First-principles data

r2SCAN on HSE06 geometries run on cubic diamond (carbon), single vacancy complexed with a single vacancy (V_C–V_C), charge -1, spin 1/2, about Cs symmetry, nucleus: C with 4 C at 1.54 to 1.55 Å, 2.46 Å from the atom with the most spin, mean of 2 alike (remark: may be spin-contaminated; in a test radical the isotropic part was over 25% off the all-electron value) finished: ¹³C isotropic hyperfine parameter a_iso = 29.0 MHz, b(¹³C) (where A∥ = a + 2b) = 3.54 MHz
PBEsol on r2SCAN geometries run on orthorhombic dimolybdenum carbide (Pbcn, no. 60), interstitial Ti diffusion, lattice constants a < c < b (remark: not checked against measurements) finished: Em along [001] = 1.03 eV, migration energy for three-dimensional diffusion = 1.28 eV, formation energy of the highest transition state for Ti migration, referenced to bulk Ti = 5.16 eV
RPBE//rev-vdW-DF2 run on W(CO)6(g) + 6 CH3OH(g) → W(s) + 12 HCHO(g) (remark: this method missed its lab check, putting depositions too far uphill) finished: ΔE_elec of reaction = 8.80 eV, reaction free energy at 200 °C with each gas at 1 bar = 4.49 eV, reaction free energy at 300 °C with each gas at 1 bar = 3.79 eV, reaction free energy at 400 °C with each gas at 1 bar = 3.09 eV
r²SCAN run on amorphous In-Ga oxide (In:Ga = 3:1), O atom (bonded to 2 In and 1 Ga; 2.78 Å from the defect) at an O vacancy holding one H (charge +1; as H on metal; the missing O was bonded to 4 In; nearest metals In at 2.2 Å, In at 2.4 Å, In at 2.6 Å, In at 2.7 Å and Ga at 2.9 Å) (remark: not checked against measurements; a learned potential made the glass; without the cell's charged background, about 0.2 eV higher per unit of positive charge; with the core hole its sign may differ) finished: initial-state chemical shift of the O 1s binding energy from its mean in the defect-free film = -0.09 eV, defect-induced initial-state shift in the O 1s binding energy of the same atom = 0.16 eV
r2SCAN+rVV10 run on LiF (100), ligand transfer F* + AlCl3 → Cl* + AlFCl2, which hands Cl to a top Li atom (originally bonded to 5 F), surface unit cell of 1.18 nm² finished: zero-point correction to the activation barrier from the adsorbed state = 0.03 eV, zero-point energy correction to the transition-state energy, relative to the separated reactants = 0.07 eV, zero-point correction to the adsorption energy before reaction = 0.04 eV, ΔE_ZPE for the reaction, from isolated reactants to isolated products = 0.00 eV
scalar-relativistic r2SCAN run on Lu + Lu system (two neutral atoms in free space), lowest electronic state found, interaction energy divided by the bare nuclear Coulomb repulsion (remark: not checked against measurements) finished: V(r)/[Z₁Z₂e²/(4πε₀r)] at a separation of 1.5 Å = 0.000519, V(r)/[Z₁Z₂e²/(4πε₀r)] at a separation of 1.6 Å = 0.000360, V(r)/[Z₁Z₂e²/(4πε₀r)] at a separation of 1.8 Å = 0.000175, V(r)/[Z₁Z₂e²/(4πε₀r)] at a separation of 2 Å = 7.92e-05, V(r)/[Z₁Z₂e²/(4πε₀r)] at a separation of 2.2 Å = 2.37e-05, V(r)/[Z₁Z₂e²/(4πε₀r)] at a separation of 2.4 Å = -1.12e-05
r2SCAN molecular dynamics run on GaN(0001), with three Cl for every four top Ga atoms, one impact of a neutral 15 eV Ar atom, incident along the normal, aimed at a point 0.1 Å from the highest Ga atom, on a line that passes 1.78 Å from Cl 1.8 Å above the top and 1.85 Å from Cl 1.8 Å above the top, slab at 0 K, depths below the host's highest atom, negative above it (remark: one trajectory, not a mean) finished: kinetic energy of the projectile at t = 1.3 fs = 15.03 eV, kinetic energy of the projectile at t = 8.9 fs = 14.93 eV, kinetic energy of the projectile at t = 16.6 fs = 14.14 eV, kinetic energy of the projectile at t = 24.8 fs = 11.14 eV, kinetic energy of the projectile at t = 30.4 fs = 8.18 eV, kinetic energy of the projectile at t = 34.6 fs = 6.57 eV
r2SCAN on r2SCAN+rVV10 geometries run on hydroxylated hexagonal La2O3(0001), with 10.0 OH per nm², surface O atom (bonded to 2 La, and to Ti of the adsorbate; level with the adsorbate-free surface's top heavy atom; one of 2 alike) beside the adsorbed product of the step O-H* + O-Ti(NMe2)3* → (O)2Ti(NMe2)2* + HNMe2 (earlier: Ti(NMe2)4 binds at O-H and loses NMe2 as HNMe2), coverage 0.83 per nm² (remark: one of several forms of this termination; the surface is metastable, as it has a lower form; the product may have lower forms; a little less sure, as it converged slowly) finished: Bader atomic charge q(O) in the core-hole final state, hole charge counted = -0.76 e
r2SCAN molecular dynamics run on bare (100)-oriented HfN surface, recoil ejection of Hf from the surface, single trajectory, Hf bonded to 5 N atoms of the slab and 0.14 Å lower than the highest atom, given 10.5 eV of kinetic energy along the outward normal, 0.82 nm² supercell, T = 0 K finished: maximum restoring force on the Hf atom = 5.72 eV/Å, outward z-displacement of Hf at max. force = 1.51 angstrom, ejection angle from the surface normal as the Hf clears the surface = 0 °, tangential kinetic energy of the hafnium atom as it breaks free of the surface = 0.00 eV, substrate kinetic energy as the hafnium atom escapes from the surface = 0.77 eV, max. displacement in the slab as the Hf gets clear = 0.18 angstrom
r²SCAN run on Mo on the Cu site at the (112)[1-10] symmetric tilt grain boundary in θ-CuAl2, Cu-site substitution at the site of greatest compression, GB area per solute 0.83 nm² (remark: not checked against measurements) finished: E_seg vs. substitutional solute in bulk CuAl2 (E_seg < 0: segregation favored) = -0.68 eV
r2SCAN+rVV10 run on α-Al2O3 (0001), clean surface, top Al atom (originally bonded to 3 O) carrying 3 Cl and 2 N2H4 (the surface has 3 H on its O atoms), surface unit cell of 1.37 nm² (remark: a state may be metastable) finished: atomic charge of Al from Bader analysis = 2.50 e, sum of the Bader charges of the ligands = -2.54 e, Al atom outward displacement = 3.14 angstrom, number of remaining Al–surface bonds = 0
GGA-PBEsol run on amorphous Ir30Ta45N25 (a-Ir30Ta45N25), quenched from the melt (remark: a learned potential made the glass) finished: minimum N–N interatomic distance = 2.45 angstrom, shortest N–Ir nearest-neighbor distance = 2.06 angstrom, shortest N–Ta nearest-neighbor distance = 1.92 angstrom, minimum Ir–Ir interatomic distance = 2.47 angstrom, shortest Ir–Ta nearest-neighbor distance = 2.43 angstrom, minimum Ta–Ta interatomic distance = 2.54 angstrom
r2SCAN+rVV10 run on RuAl/Hf0.5Zr0.5O2/RuAl capacitor (polar Pca2_1 (001) film, (110) electrodes, short-circuited), 8 cation planes thick, ordered alloy, CsCl-type RuAl strained to fit the film, abrupt single-domain model, polarization counted from cubic fluorite, with 1/2 O added for each outermost cation at its top interface, polarized away from the top interface, at the interface that the polarization points away from (remark: not checked against measurements) finished: 2D density of Hf(film)···Al(electrode) close contacts = 3.8 per nm², d_min(Hf_film–Al_electrode) = 2.91 angstrom, ⟨d⟩ of Hf(film)–Al(electrode) contacts = 3.18 angstrom, 2D density of Zr(film)···Al(electrode) close contacts = 2.5 per nm², d_min(Zr_film–Al_electrode) = 3.02 angstrom, ⟨d⟩ of Zr(film)–Al(electrode) contacts = 3.06 angstrom
PBEsol on HSE06 geometries run on aluminum nitride, Al-site Ge complexed with a N vacancy (Ge_Al–V_N), charge -3, spin 1/2, about Cs symmetry, nucleus: Al with 4 N at 1.83 to 2.02 Å, 2.77 Å from the atom with the most spin (remark: the isotropic part lacks core polarization) finished: ²⁷Al Fermi contact coupling A_iso = -4.36 MHz, ²⁷Al dipolar hyperfine coupling b (A∥ = a_iso + 2b) = 0.12 MHz
HSE06 run on LiNbO3-type lithium tantalate, Li-site Sr (Sr_Li) (remark: a less sure level; may be too deep; the host's gap is unsure; this method missed its lab check) finished: (+1/0) donor level above the valence band = 5.20 eV, (+1/0) donor level below the conduction band = 0.22 eV
r2SCAN+rVV10 run on Ru(0001) (clean surface), C atom (bonded to 2 H, C and Si) of intact adsorbed (3-aminopropyl)triethoxysilane, 0.63 nm⁻² coverage finished: d_min(C–H) = 1.10 angstrom, longest C-H bond distance = 1.14 angstrom, length of the C–C bond = 1.53 angstrom, interatomic distance between bonded C and Si atoms = 1.85 angstrom, z − z(top heavy atom of the adsorbate-free surface) = 2.7 angstrom
r²SCAN run on H interstitial close to the Si(001)/HfSiO4 interface, HfSiO4 on the lower Si(001) face, interface 2, 7.9 Å into the Si, bonded to 2 Si for q = +1, to 1 Si for q = -1 (remark: one site in one model; the same calculation in HSE06 missed its lab check) finished: effective correlation energy U_eff at charge state 0 = 0.05 eV
rev-vdW-DF2 run on unmodified nickel (111), ordered monolayer of the alkyne C10H18 (R-C≡CH → RCC* + ½ H2, R = octyl), packing density 3.85 molecules/nm², 1 per supercell (remark: this kind of calculation missed its lab check; such tilts were far too large) finished: tilt angle of the tails relative to the surface normal = 50 °
HSE06 on r2SCAN geometries run on amorphous phase of In-Ga-Zn-O with 2:1:1 cation stoichiometry, O atom (bonded to 1 In, 1 Ga and 1 Zn; 3.88 Å from the defect) at interstitial H (charge +1; as a hydroxyl; nearest metals Ga at 2.4 Å, Ga at 2.6 Å, Ga at 2.8 Å, In at 3.1 Å and Zn at 3.1 Å) (remark: such values missed their lab check; a learned potential made the glass) finished: electric quadrupole coupling constant C_Q of the O-17 nucleus = 5.22 MHz
r2SCAN+rVV10 with HSE06 band edges run on monoclinic arsenic triselenide (C2/m, no. 12), Co interstitial defect (Co_i), with Δμ_Co = 0 eV relative to the elemental phase (remark: a lower state may be missing; not checked against measurements) finished: defect formation energy at the valence band maximum (q = +3) = -0.18 eV, defect formation energy at the valence band maximum (q = +2) = -0.13 eV, defect formation energy at the valence band maximum (q = +1) = -0.05 eV, defect formation energy at the valence band maximum (q = 0) = 0.76 eV, defect formation energy at the valence band maximum (q = -1) = 1.80 eV, formation energy ΔEf with the Fermi level at the center of the bandgap = 0.48 eV
rev-vdW-DF2 on r2SCAN+rVV10 geometries run on amorphous SiO2 with one OH group per six Si atoms (Si36O75H6 model), reaction Si-OH + H2S → Si-SH + H2O of one molecule with one Si-OH bond, reaction at Si in 4-fold O coordination, cleaving a representative 1.62 Å bond to O that links 1 H and 1 Si at an angle of 114° (remark: barely checked against measurements; the glass is a bond-switching model; probably about 0.2 eV too low, to judge by coupled cluster on molecules; the highest of 2 saddles) finished: saddle-point energy (isolated molecule + pristine glass taken as zero) = 1.30 eV, activation energy relative to the molecule's lowest-energy state next to the bond = 1.77 eV
r²SCAN run on hexagonal beryllium oxide (P6_3mc, no. 186), B4 structure, tensile axis ∥ [10-10], uniaxial stress state finished: Be-O bond length (most elongated bond of this type) under a tensile strain of 0% = 1.645 angstrom, Be-O bond length (most elongated bond of this type) under a tensile strain of 1% = 1.654 angstrom, Be-O bond length (most elongated bond of this type) under a tensile strain of 2.5% = 1.670 angstrom, Be-O bond length (most elongated bond of this type) under a tensile strain of 5% = 1.700 angstrom, Be-O bond length (most elongated bond of this type) under a tensile strain of 7.5% = 1.735 angstrom, Be-O bond length (most elongated bond of this type) under a tensile strain of 10% = 1.777 angstrom
r²SCAN run on a-In2O3, O atom (bonded to 3 In; 3.58 Å from the defect) at an O vacancy holding two H (charge 0; as two H on metals; the missing O was bonded to 3 In; nearest metals In at 2.2 Å, In at 2.3 Å, In at 2.4 Å, In at 3.2 Å and In at 3.2 Å) (remark: such values missed their lab check; a learned potential made the glass) finished: electric quadrupole coupling constant C_Q of the O-17 nucleus = 4.70 MHz, asymmetry parameter of the nuclear quadrupole interaction = 0.36
r2SCAN+rVV10 run on otherwise saturated H/Si(001)-(2×1) surface, reaction F* + H* → HF(g) (recombinative desorption) at facing atoms of two dimer rows (Si-F and Ge-H), 2.36 nm² surface cell (remark: a state with two lone dangling bonds may have a lower, spin-polarized form) finished: ZPVE correction to the reaction energy to the separated products = -0.02 eV